Calculated properties

Ti2BC(0 1 0) surface (P2_1/m, #11), 9.1 Å thin film | r²SCAN | workfunction 3.81 eV
ordered Al0.75Ga0.25As0.5Sb0.5 (P3m1, #156) | PET-MAD-S 1.6 (machine-learned potential) | vt (polycrystal) 2.747 km/s | θD from elastic constants 306.7 K
BiAlV(0001) surface (P3_112, #151), 12.1 Å thin film | vdW-DF-cx (remark: doubtful) | DOS within ~0.2 eV of EF 0.697 states/eV per atom | spin polarization ratio near the Fermi energy -14.45 % | maximum atom-resolved spin moment 1.755 μB
ordered Zr0.5Ti0.5Si(1 0 0) surface (Pmn2_1, #31), 9.2 Å thin film | r2SCAN+SOC (remark: doubtful: it includes the strain energy of another functional's geometry) | surface energy 1.91 J/m²
orthorhombic perovskite PbBaO3, neutral O vacancy (4-fold site), 30-site supercell | r²SCAN | max. displacement of host atoms 0.436 angstrom
ordered W0.5Mo0.5STe (Pmn2_1, #31), neutral S vacancy (site 2 of 2), 24-site supercell | PBE+D3(BJ) (remark: doubtful: the moment doesn't fit the electron count, so bands are partly filled on this k-mesh) | net magnetic moment of the simulation cell (spin only) 0.855 μB | maximum atom-resolved spin moment 0.187 μB
TaNbO5 (Cm), (010) surface, 5.8 Å film | GGA-PBEsol | surface energy 0.72 J/m²
BiSb3SeTe5, P-for-Te substitution (site 1 of 5) in a sheet, 10% P-doped | GGA-PBEsol (remark: doubtful) | workfunction 5.05 eV
LiKTe (P4/nmm, #129), neutral Te vacancy, +1.5% biaxial (001) strain, 24-atom supercell, elemental reference states | AM05 (remark: doubtful: it includes the strain energy of another functional's geometry) | formation enthalpy 3.89 eV
Pt5S2Se8 (C2/m), sheet, 1 layer | r²SCAN | E_vac − E_CBM 4.42 eV
ordered Al0.5Ga0.5B2N3 (Pm, #6), neutral N vacancy (site 3 of 6), 24-site supercell | HSE | calculated max. energy gap near EF 2.433 eV | calculated HOMO-LUMO gap 0.854 eV | net magnetic moment of the simulation cell (spin only) 1 μB | maximum atom-resolved spin moment 0.302 μB
ordered In0.6Al0.4As0.2P0.8 (Cm, #8) | GGA-PBE | average bond length from As to its 4 closest atoms 2.537 angstrom | average bond length from P to its 4 closest atoms 2.517 angstrom
Zn3Hg3Se3TeS2 (P31m, #157) | r2SCAN+D3(BJ) | calculated band gap Eg 0.43 eV
massicot (PbO), 2D slab, number of layers: 4 | LDA | VBM depth below vacuum 5.00 eV
2H-GaSb(11-20) surface, 6.5 Å thin film | SevenNet-l3i5 (machine-learned potential) | surface energy 0.35 J/m²
Co4GeSi3 (R3), Zn substituting for Co (next to 6 Co, 1 Ge and 6 Si), 1 in 16 | LDA (remark: doubtful: it includes the strain energy of another functional's geometry) | ΔE_sub 2.46 eV